Simulation summary

We ran HSE06 on a Hg-on-Al substitution (HgAl) (next to 6 Al and 6 Nb) in HfNb$_7$Al$_2$C$_6$ in P3m1, trigonal (25% Hg substitution) and found that its density of states within about 0.4 eV of the Fermi level is 0.200 states/eV per atom.
We ran r2SCAN on NaZrS$_2$(11$\bar{2}$0) in R$\bar{3}$m, rhombohedral (5.4 Å thick) (remark: doubtful) and found that its work function is 3.5 eV.
When neutral antisite Cr on the Ca sublattice (CrCa) in Ca$_2$CrTaO$_6$ in C2/m, monoclinic (calculated in a cell of 40 atoms) is calculated with r2SCAN+rVV10 (remark: not the ground state), the net spin moment of the cell is 16 μB and the largest spin moment on one atom is 3.285 μB.
When the (10-10) surface of Mg3Ir2CuIn3 in P-62m (13.2 Å film) is calculated with r2SCAN+D3(BJ)-ATM, the work function is 4.2 eV.